We ran HSE06 (relaxed in HSE06) on interstitial H in amorphous In-Ga-Zn oxide (In:Ga:Zn = 2:2:1) (168-atom sample no. 7, Fermi level at the conduction band minimum, against ½H2) (remark: a learned potential made the glass; the activation energy is too high, to judge by measurements) and found that its E_f + Em (lowest formation energy, long-range migration barrier), q = +1 is 0.16 eV.
When zinc blende GaN co-doped with 4.17% Li and 4.17% P on the cation sites (0 GPa, Ga44Li2P2N48 quasirandom supercell, single configuration) is calculated with r²SCAN+rVV10 (remark: not checked against measurements), the relative energy with respect to the wurtzite phase is 37.8 meV per formula unit.
When a single Ir atom adsorbed on Al(111) at a biaxial strain of −3% is calculated with transition-state theory on RPBE (remark: not checked against measurements; the prefactor is assumed, and may be tenfold off), the per-path rate constant for adatom exchange with a surface atom at 25 °C is 18000 s⁻¹, the per-path rate constant for adatom exchange with a surface atom at 100 °C is 1.2e+06 s⁻¹, the per-path rate constant for adatom exchange with a surface atom at 250 °C is 1.5e+08 s⁻¹ and the per-path rate constant for adatom exchange with a surface atom at 400 °C is 2.3e+09 s⁻¹.
We ran rev-vdW-DF2 on a substitutional Mn impurity at a lattice site 2.5 Å beneath the (111) surface of Mo (remark: this method missed its lab check on pure metals; its moment differs between functionals, so its structure may too) and found that its substitution energy E_sub (references: gas-phase Mn atom, bulk solid Mo) is -3.51 eV and its E_seg (vs. equivalent site 5.2 Å deep, negative when this site is preferred) is -0.22 eV.
When Ir_Ga in GaInO4Zn [P2/m] (Ga and Zn ordered in rows, charge 0, spin 1, about Cs symmetry, nucleus: Ir with 5 O at 2.02 to 2.10 Å, part of the defect and with the most spin) is calculated with HSE (remark: transition-metal guests' couplings missed their lab check; much of the isotropic part may be the PAW potential's error; the PAW potential made test molecules' isotropic parts too large; the orbital term is left out, and may be large; the isotropic part lacks core polarization; in a test radical the isotropic part was over 25% off the all-electron value), the ¹⁹³Ir A-tensor principal component of least magnitude is -29.5 MHz, the ¹⁹³Ir A-tensor principal component (middle by magnitude) is -39.9 MHz and the principal value of A(¹⁹³Ir) with the largest magnitude is -101 MHz.
We ran DD-RSH-CAM on Pd_Li in ferroelectric LiO3Ta (remark: a further charge may be stable) and found that its most positive stable charge is 3 e and its lowest charge state that is stable is -1 e.
We ran LC-ωPBE-D3(BJ)/SMD//B3LYP-D4 on HF-induced splitting of Ge(OH)F2-SiH3 (SiGe model cluster) at its Ge–Si bond under aqueous conditions (3 additional explicit water molecules, 1 M etchant, associative mechanism) (remark: this method missed its lab check; ωB97M-V's barriers for Ge and SiGe are far above those from measured etch rates) and found that its overall free-energy barrier ΔG‡ (25 °C, largest climb from the reactants or any earlier minimum) is 194.6 kJ mol⁻¹ and its per-bond log10 TST rate (rate in s⁻¹) for 1 M etchant at T = 25 °C is -21.3.
When Be_Zr in orthorhombic O3PbZr is calculated with r²SCAN with HSE06 band edges (remark: the host's gap is unsure; the carriers probably lie mostly on the host's atoms), the (-2/0) level relative to the valence band maximum is 0.68 eV and the (-2/0) level's depth below the conduction band minimum is 3.17 eV.
We ran HSE06-D3(BJ)//r²SCAN+rVV10 on the reaction Si2Cl6 → SiCl3* + SiCl3* (dissociative adsorption; SiCl3 = trichlorosilyl) on bare InAs(110) (1.57 nm² cell) (remark: not checked against measurements) and found that its energy of adsorption before reaction, with negative values for bound states is -1.26 eV and its E_rxn (product vs. separated reactants) is -1.83 eV.
We ran r²SCAN+rVV10 on the Al-for-Si substitution at the bilayer-graphene/Pnma NiSi(010) coincidence interface (substituting for Si 3.4 Å from the interface plane, one solute atom per 1.13 nm², matched at 4:21 surface cells, rotated by 12.6°, graphene strained by 2.4% and 1%) (remark: not checked against measurements; an idealized interface, with no sites tried inside the graphene) and found that its segregation energy E_seg (zero: solute substituting in bulk NiSi, negative: bound) is -0.12 eV.
When the reaction O-H* + Si2Cl6 → O-Si(SiCl3)Cl2* + HCl (first ligand exchange; SiCl3 = trichlorosilyl) on GaN(0001) with three quarters of the topmost Ga atoms bearing OH and the remaining quarter bearing H2O (cell cross-section 1.05 nm² parallel to the surface) is calculated with r²SCAN+rVV10 (remark: a more strongly bound state lies off this path; other bonds change too; the polar slab has an unscreened field), the ΔZPE‡ (transition state minus adsorbed state) is -0.07 eV and the ZPE correction to the adsorption energy of the unreacted adsorbed state is 0.08 eV.
We ran r²SCAN+rVV10 on the NH2 adsorption complex on clean Cu(110) (non-dissociative adsorption, θ = 0.93 nm⁻²) and found that its E_def(surface) is 0.10 eV, its E_def(adsorbate) is 0.03 eV, its adsorbate-surface interaction energy relative to the deformed fragments is -3.21 eV, its non-local van der Waals contribution to the adsorption energy is -0.13 eV, its ΔZPE of adsorption is 0.19 eV and its highest adsorbate harmonic frequency is 3569 cm-1.
We ran r²SCAN on r²SCAN+rVV10 geometries on an O atom (bonded to H and C, and to Ir of the surface; donating an H bond to O) of intact adsorbed tBuOH on 0.25 ML O(fcc)/Ir(111)-(2×2) (coverage 0.98 × 10¹⁴ cm⁻²) and found that its ground-state QTAIM charge of O is -1.15 e, its Q_Bader of O (final state, incl. core-hole charge) is -0.77 e and its Bader electron gain ΔN of the adsorbate in response to core ionization (overestimates the transferred charge) is 0.31.
When a Ga atom (bonded to 4 O; 3.66 Å from the defect) at interstitial H (charge -1; as H on metal; nearest metals Ga at 1.6 Å, Zn at 1.8 Å, Ga at 2.9 Å, Ga at 3.2 Å and Zn at 3.2 Å) in amorphous Ga-Zn oxide (Ga:Zn = 2:1) is calculated with HSE06 on r²SCAN geometries (remark: such values missed their lab check; a learned potential made the glass; usually not the lowest form at this charge), the ⁷¹Ga quadrupolar coupling constant C_Q is -16.0 MHz.
When an O atom (bonded to 1 S at 1.51 Å and 1 Al at 1.94 Å with an angle of 146°; 0.0 Å from the defect's centre; 0.1 Å into the amorphous Al2O3 from the interface) at an O dangling bond (backed by two Al) (charge +1; 0.1 Å into the amorphous Al2O3 from the interface) in a stack of amorphous Al2O3 film on a monolayer of MoS2 is calculated with HSE06 ΔSCF on HSE06+D3(BJ) geometries (remark: atoms' shifts narrowly missed their lab check; one small model of the interface; includes a wider rearrangement of the stack; atoms move off their sites; the defect has rebonded away from its first site), the O 1s chemical shift relative to the same atom in the absence of the defect is 0.42 eV.
When an O atom (neighbours In at 2.11 Å (which has 6 O), In at 2.14 Å (6 O), In at 2.18 Å (6 O), In at 2.43 Å (7 O), Zn at 2.49 Å (5 O)) in In-Ga-Zn oxide (amorphous, 3:1:2 metal atomic ratio) (defect-free quenched configuration #6, spectral broadening 1 eV, measured ZnO peak used as the energy calibration standard) is calculated with r²SCAN with a full core hole (remark: such values missed their lab check; a learned potential made the glass), the photon energy at which the O K-edge absorption cross section first reaches 0.25 Mb is 531.78 eV, the centroid energy of the O K-edge absorption spectrum between 528 and 548 eV is 538.43 eV, the photon energy of the 1st of 3 absorption maxima at the oxygen K edge is 533.2 eV, the energy of the 2nd of 3 peaks in the O K-edge XANES is 538.8 eV and the hν at O K-edge XAS peak 3 of 3 is 543.5 eV.
When interstitial H (charge +1; 3.3 Å into the amorphous SiO2 from the interface; nearest its centre are H at 0.0 Å, O at 1.0 Å and O at 2.2 Å) in a stack of m-HfO2(001)/a-SiO2 heterostructure is calculated with PBEsol on HSE06 geometries (remark: atoms' shifts narrowly missed their lab check; one small model of the interface), the defect-induced O 1s BE shift without final-state effects (one atom 3.3 Å from the defect center, lower signed value of the 2 site types there) is 0.69 eV, the initial-state O 1s core-electron binding energy shift (ΔCEBE) induced by the defect on one atom lying 3.3 Å from its centre, the higher in value of 2 classes at that radius is 0.95 eV, the defect-induced initial-state O 1s core-level shift for one atom 3.4 Å from the defect center is 0.37 eV, the defect-induced O 1s BE shift without final-state effects (one atom 3.6 Å from the defect center, lower signed value of the 2 site types there) is 0.37 eV, the initial-state O 1s core-electron binding energy shift (ΔCEBE) induced by the defect on one atom lying 3.6 Å from its centre, the higher in value of 2 classes at that radius is 0.68 eV and the defect-induced initial-state O 1s core-level shift for one atom 3.7 Å from the defect center is 0.40 eV.
When vanadium on the silicon site in 4H-CSi (4H polytype, charge 0, spin 1/2, on the quasi-cubic site of Si, about Cs symmetry, nucleus: V with 4 C at 1.95 to 1.99 Å, part of the defect and with the most spin) is calculated with HSE, the Voronoi spin population of the atom is 1.018 electrons, the atomic s spin population ρs (PAW sphere) is 0.009 electrons and the atomic d spin population ρd (PAW sphere) is 0.993 electrons.
We ran LAK on r²SCAN geometries on heavily sulfur-doped silicon (Fd-3m, 3.12% of sites substituted, 1.5×10²¹ cm⁻³) (periodic neutral impurities, r2SCAN lattice of the undoped host, spin-orbit coupling neglected) (remark: not checked against measurements; its carriers are neither clearly free nor bound) and found that its computed ⟨E⟩ − Ev of the impurity band in the bandgap is 1.18 eV, its computed lower edge of the impurity band (IB) in the bandgap relative to EV is 0.70 eV, its computed in-gap impurity band maximum above the valence band edge is 1.40 eV, its filling fraction of the dopant-induced band in the gap is 97 %, its S character of the in-gap impurity band is 15 % and its combined contribution of the sites adjacent to the S dopant to the in-gap defect band is 39 %.
When the reaction Zr(acac)* + F* + Sn(acac)2(g) → Zr(acac)2* + SnF(acac)(g) at a top Zr atom (originally bonded to 6 F; already out on the surface, 6.4 Å from its lattice site) on fluorinated monoclinic ZrO2(-111), with 18.0 F per nm² (in a rebuilt form of the surface, 1.33 nm² cell) is calculated with HSE06-D3(BJ)//r²SCAN+rVV10 (remark: not checked against measurements; includes a rearrangement of the surface; the last uptake includes an O atom's return to its site; the surface has many rebuilt forms, and lower ones may exist; the surface is metastable, as it has a lower form), the reaction energy for uptake of the ligand is -1.08 eV.
When a Ga atom (bonded to 5 O; to 4 O without the defect; 2.26 Å from the defect) at interstitial H (charge -1; as a hydroxyl; nearest metals Ga at 2.3 Å, Ga at 2.3 Å, Zn at 2.8 Å, Zn at 3.0 Å and In at 3.0 Å) in amorphous In-Ga-Zn oxide (In:Ga:Zn = 1:2:1) is calculated with HSE06 on r²SCAN geometries (remark: such values missed their lab check; a learned potential made the glass; metals trap two of the electrons, and in HSE06 such forms are almost never as stable as charge +1; includes a lasting rearrangement of the glass), the ⁷¹Ga quadrupolar coupling constant C_Q is -13.6 MHz.
We ran rev-vdW-DF2 on r²SCAN+rVV10 geometries on the reaction Si-O + H2 → Si-H + H-O of one molecule with one Si-O bond in amorphous SiO2 of ordinary density, built by bond switching (at one 1.61 Å bond picked as typical, with the attacked Si bonded to 4 O, and the leaving O to 2 Si at an angle of 146° to the bond) (remark: not checked against measurements; the glass is a bond-switching model) and found that its encounter complex energy relative to the infinitely separated molecule and glass is 0.13 eV.
We ran HSE on an ordinary Si-Si bond with an additional hydrogen atom close to the interface between SiO2 and fully relaxed Si0.25Ge0.75(001) (Si0.25Ge0.75 side of interface 2, d = 0.7 Å) (remark: one site in one model; the passivant doesn't stay bonded at the defect; the defect moves or rebonds away from this site; its rebonding leaves an atom further out short of a bond; not checked against measurements) and found that its H removal energy referenced to the free atom at EF = (Ec + Ev)/2 of Si0.25Ge0.75 (positive if bound) is 1.27 eV and its energy released on binding a free H atom with the Fermi level at the bottom of the Si0.25Ge0.75 conduction band is 1.69 eV.
We ran rev-vdW-DF2 on Rh(CH2CHCH2)(CO)2(ads) → Rh(CH2CHCH)(CO)2(ads) + H(ads) on Rh(211) at a CH2CHCH2 precoverage of 1.9 nm⁻² (1.07 nm² of surface per periodic cell) and found that its d(C–H) at the transition state for the bond being cleaved is 1.62 angstrom, its absolute value of the transition-state imaginary frequency, frozen slab is 805 cm-1, its net charge on the adsorbate at the saddle point (Bader partitioning) is -0.49 e and its change in forward activation energy on including zero-point energy is -0.10 eV.